Calculations on the second transition state in the aqueous cleavage of the Si-O bond of Si(OH)F2-OSiH3 (a cluster model of SiO2) by acid hydrolysis with H3O⁺ (3 further explicit waters, etchant at 1 mol/L, associative path; at this point: H transfer) with ωB97M-V/SMD//B3LYP-D4 yield a WBI of the Si–O bond to the leaving group of 0.48, a central Si atomic charge (IAO) of 2.00 e and an IAO charge on the leaving O of -0.91 e.
With ωB97M-V/SMD//B3LYP-D4, we obtain for the first transition state in the aqueous cleavage of the Si-O bond of Si(OH)2F-OSi(OH)3 (a cluster model of SiO2) by acid hydrolysis with H3O⁺ (3 further explicit waters, etchant at 1 mol/L, associative path; at this point: Si-O forms) a WBI of the Si–O bond to the leaving group of 0.70, a central Si atomic charge (IAO) of 1.97 e, an IAO charge on the leaving O of -1.02 e and a Wiberg bond index (WBI) for the incipient Si–O bond of 0.24.
With ωB97M-V/SMD//B3LYP-D4, we obtain for the first transition state in the aqueous cleavage of the Si-O bond of Si(OSiH3)3-OH (a cluster model of SiO2) by H2O2 (keeping its O-O bond) (3 further explicit waters, etchant at 1 mol/L, associative path; at this point: Si-O forms and 3 H transfers) a WBI of the Si–O bond to the leaving group of 0.68, a central Si atomic charge (IAO) of 1.85 e, an IAO charge on the leaving O of -0.86 e and a Wiberg bond index (WBI) for the incipient Si–O bond of 0.46.
With ωB97M-V/SMD//B3LYP-D4, we obtain for aqueous-phase Si(NHSiH3)(OSiH3)(OH)-OSiH3 (before the bond indicated by the dash is attacked) a WBI of the Si–O bond to the leaving group of 0.72, a central Si atomic charge (IAO) of 1.91 e, an IAO charge on the leaving O of -1.02 e, an ε_HOMO of -9.947 eV and a LUMO energy (may be a diffuse state) of 0.745 eV.
Calculations on the transition state in the aqueous cleavage of the Si-O bond of Si(CH3)3-OSi(OH)3 (a cluster model of a silylated oxide or low-k film) by water (helped by F⁻) (3 further explicit waters, etchant at 1 mol/L, direct path with no adduct; at this point: Si-O forms, Si-O breaks and H transfer) with ωB97M-V/SMD//B3LYP-D4 yield a WBI of the Si–O bond to the leaving group of 0.21, a central Si atomic charge (IAO) of 1.53 e, an IAO charge on the leaving O of -1.03 e and a Wiberg bond index (WBI) for the incipient Si–O bond of 0.52.
Calculations on the third transition state in the aqueous cleavage of the Si-O bond of Si(OH)F2-OSiH3 (a cluster model of SiO2) by water (helped by H2PO4⁻) (3 further explicit waters, etchant at 1 mol/L, associative path; at this point: H transfer) with ωB97M-V/SMD//B3LYP-D4 yield a WBI of the Si–O bond to the leaving group of 0.42, a central Si atomic charge (IAO) of 1.96 e and an IAO charge on the leaving O of -0.91 e.
Calculations on the fourth transition state in the aqueous cleavage of the Si-O bond of SiF3-OSi(NH2)3 (a cluster model of silicon oxynitride) by OH⁻ (3 further explicit waters, etchant at 1 mol/L, associative path; at this point: H transfer) with ωB97M-V/SMD//B3LYP-D4 yield a WBI of the Si–O bond to the leaving group of 0.53, a central Si atomic charge (IAO) of 1.92 e and an IAO charge on the leaving O of -1.02 e.
With ωB97M-V/SMD//B3LYP-D4, we obtain for the third intermediate in the aqueous cleavage of the Si-O bond of Si(OSiH3)2F-OSiH3 (a cluster model of SiO2) by water (helped by H2PO4⁻) (3 further explicit waters, etchant at 1 mol/L, associative path; at this point: adduct) a WBI of the Si–O bond to the leaving group of 0.37, a central Si atomic charge (IAO) of 1.92 e and an IAO charge on the leaving O of -0.87 e.
With ωB97M-V/SMD//B3LYP-D4, we obtain for the second intermediate in the aqueous cleavage of the Si-O bond of Si(OH)2F-OSi(OH)3 (a cluster model of SiO2) by water (helped by H3PO4) (3 further explicit waters, etchant at 1 mol/L, associative path; at this point: adduct) a WBI of the Si–O bond to the leaving group of 0.35, a central Si atomic charge (IAO) of 1.94 e and an IAO charge on the leaving O of -0.86 e.
Calculations on the first intermediate in the aqueous cleavage of the Si-O bond of Si(OH)2F-OH by HF (3 further explicit waters, etchant at 1 mol/L, associative path; at this point: adduct) with ωB97M-V/SMD//B3LYP-D4 yield a WBI of the Si–O bond to the leaving group of 0.67, a central Si atomic charge (IAO) of 1.96 e and an IAO charge on the leaving O of -0.89 e.
With ωB97M-V/SMD//B3LYP-D4, we obtain for the third intermediate in the aqueous cleavage of the Si-O bond of SiF3-OGe(OH)3 (a cluster model of SiGe's oxide) by acid hydrolysis with H3O⁺ (3 further explicit waters, etchant at 1 mol/L, associative path; at this point: adduct) a WBI of the Si–O bond to the leaving group of 0.44, a central Si atomic charge (IAO) of 2.04 e and an IAO charge on the leaving O of -0.83 e.
With ωB97M-V/SMD//B3LYP-D4, we obtain for the first transition state in the aqueous cleavage of the Si-O bond of Si(OH)2F-OSi(OH)3 (a cluster model of SiO2) by two HF (3 further explicit waters, etchant at 1 mol/L, its parts already together, associative path; at this point: Si-F forms and H transfer) a WBI of the Si–O bond to the leaving group of 0.70, a central Si atomic charge (IAO) of 1.99 e, an IAO charge on the leaving O of -1.02 e and a Wiberg bond index (WBI) for the incipient Si–F bond of 0.19.
Calculations on the first transition state in the aqueous cleavage of the Si-O bond of SiF3-OAs(OH)2 (a cluster model of arsenic-doped oxide) by water (3 further explicit waters, in pure water, associative path; at this point: Si-O forms) with ωB97M-V/SMD//B3LYP-D4 yield a WBI of the Si–O bond to the leaving group of 0.80, a central Si atomic charge (IAO) of 2.05 e, an IAO charge on the leaving O of -0.97 e and a Wiberg bond index (WBI) for the incipient Si–O bond of 0.22.
With ωB97M-V/SMD//B3LYP-D4, we obtain for the first intermediate in the aqueous cleavage of the Si-O bond of Si(OH)-O at a corner of the cage Si4O6, whose other corners bear H (a cluster model of SiO2) by water (3 further explicit waters, in pure water, associative path; at this point: adduct) a WBI of the Si–O bond to the leaving group of 0.64, a central Si atomic charge (IAO) of 1.87 e and an IAO charge on the leaving O of -1.02 e.
Calculations on the third intermediate in the aqueous cleavage of the Si-O bond of SiF3-OAs(OH)2 (a cluster model of arsenic-doped oxide) by HF with H3O⁺ (3 further explicit waters, etchant at 1 mol/L, its parts already together, associative path; at this point: adduct) with ωB97M-V/SMD//B3LYP-D4 yield a WBI of the Si–O bond to the leaving group of 0.43, a central Si atomic charge (IAO) of 2.00 e and an IAO charge on the leaving O of -0.76 e.
Calculations on the second transition state in the aqueous cleavage of the Si-O bond of Si(OH)-O at a corner of the cube Si8O12, whose other corners bear H (a cluster model of SiO2) by F⁻ (3 further explicit waters, etchant at 1 mol/L, associative path; at this point: Si-O breaks) with ωB97M-V/SMD//B3LYP-D4 yield a WBI of the Si–O bond to the leaving group of 0.21, a central Si atomic charge (IAO) of 1.95 e and an IAO charge on the leaving O of -1.03 e.